Computed values

Task: estimate the HSE06 + SOC result for positive charge carriers (holes) in cristobalite-like GeSe2 in I-42d, No. 122.
Answer: maximum S²σ/τ at 300 K 16 ×10¹⁰ W/(m K² s), maximum S²σ/τ at 600 K 37 ×10¹⁰ W/(m K² s) and maximum S²σ/τ at 900 K 49 ×10¹⁰ W/(m K² s)

Q: What does r2SCAN + SOC give for holes in BeCdSn2P4 in I-4?
A: The maximum S²σ/τ at 300 K is 12 ×10¹⁰ W/(m K² s), the maximum S²σ/τ at 600 K is 40 ×10¹⁰ W/(m K² s) and the maximum S²σ/τ at 900 K is 75 ×10¹⁰ W/(m K² s).

Task: estimate the HSE06 + SOC result for mobile electrons in Ca4MgAl2Si3O14 in P1, No. 1.
Answer: maximum S²σ/τ at 300 K 2.8 ×10¹⁰ W/(m K² s), maximum S²σ/τ at 600 K 7.9 ×10¹⁰ W/(m K² s) and maximum S²σ/τ at 900 K 14 ×10¹⁰ W/(m K² s)

Q: What does r2SCAN + SOC give for electrons in Cu2WTe4 in I-42m (remark: The undoped crystal's own electrons and holes change the coefficient by 10 μV/K or more up to 10¹⁸ per cm³ at 600 K and up to 10¹⁹ at 900 K, and the second set's often at heavier doping and lower temperature too. Those values, of which some even have their sign reversed, hang on the gap, and on giving electrons and holes the same relaxation time. r2SCAN usually makes a gap too narrow. HSE06 gives these bands a gap of 0.95 eV)?
A: The maximum S²σ/τ at 300 K is 13 ×10¹⁰ W/(m K² s), the maximum S²σ/τ at 600 K is 32 ×10¹⁰ W/(m K² s) and the maximum S²σ/τ at 900 K is 41 ×10¹⁰ W/(m K² s).